Task: estimate the PET-MAD-S 1.6+D3(BJ) (machine-learned potential) result for orthorhombic InScYN3 (Pmmm).
Answer: lowest zone-centre optic mode frequency (negative when imaginary) 83.27 cm-1

Task: estimate the PBE result for tetragonal Nb2CdSe6 (P4_2/mnm).
Answer: average DOS within approximately ±0.4 eV of the Fermi level 0.380 states/eV per atom

Q: What does PBEsol give for monoclinic NiTi3Si4 (Pm) (+1.5% biaxial strain in the (001) plane)?
A: The a-axis lattice constant is 5.013 angstrom, the cell parameter along the b axis is 3.929 angstrom, the cell parameter along the c axis is 5.779 angstrom, the density ρ is 4.736 g/cm³, the mean nearest-neighbour (NN) spacing is 2.444 angstrom and the shortest Ni–neighbor distance in the first coordination shell is 2.291 angstrom.

Q: What does PET-OMat-S (machine-learned potential) give for hexagonal SbVS4 (P-6m2) (remark: doubtful: it includes the strain energy of another functional's geometry)?
A: The ΔH_f is -0.27 eV atom⁻¹.